DFT results

With r²SCAN, we obtain for a pair of substitutional copper (replacing ruthenium) and interstitial oxygen atoms in AlRu (Pm-3m) (CsCl-type structure, 108-site supercell, separation 3.72 Å, 1 shared host neighbour, O with 2 Al and 4 Ru neighbours) a shortest oxygen-aluminum distance of 1.81 angstrom.